- molybdenum sesquisulfide (Mo2S3) (P21/m), (100) biaxial strain, ε = -2.4%: GFN1-xTB (tight binding) (remark: doubtful: it relaxed to a cell whose proportions differ from the given one's by over 8%) D(E) averaged from about 0.2 eV below to about 0.2 eV above E_F 0.319 states/eV per atom, strain energy 8.688 meV/atom, half-trace of the in-plane stress tensor (compression negative) -3.003 GPa
- α-tin, +1.6% uniaxial strain parallel to [001]: PBEsol D(E) averaged from about 0.2 eV below to about 0.2 eV above E_F 0.070 states/eV per atom, strain energy 1.018 meV/atom, uniaxial stress (tension positive) 0.641 GPa
- FeCo2Ni (P4/mmm): PBEsol D(E) averaged from about 0.2 eV below to about 0.2 eV above E_F 0.936 states/eV per atom, mean Fermi velocity ⟨v_F⟩ 3.265 10⁵ m/s, degree of spin polarisation around E_F -54.84 %, largest atomic spin magnetic moment 2.573 μ_B
- HfSi (Cmmm): LDA D(E) averaged from about 0.2 eV below to about 0.2 eV above E_F 0.376 states/eV per atom, mean Fermi velocity ⟨v_F⟩ 5.478 10⁵ m/s
- ScCoO3 (P63/mmc), 3 GPa: PBEsol D(E) averaged from about 0.2 eV below to about 0.2 eV above E_F 0.500 states/eV per atom, degree of spin polarisation around E_F -78.06 %, largest atomic spin magnetic moment 1.312 μ_B, enthalpy difference with respect to the P4mm structure -309.0 meV/atom
- NdLaTe6, two-dimensional (2D) nanosheet: PBEsol (remark: doubtful) D(E) averaged from about 0.2 eV below to about 0.2 eV above E_F 0.565 states/eV per atom, degree of spin polarisation around E_F 61.97 %
- TaNbCo6 (P4/mmm): RPBE D(E) averaged from about 0.2 eV below to about 0.2 eV above E_F 0.968 states/eV per atom
- RhO2, sheet: r2SCAN D(E) averaged from about 0.2 eV below to about 0.2 eV above E_F 0.938 states/eV per atom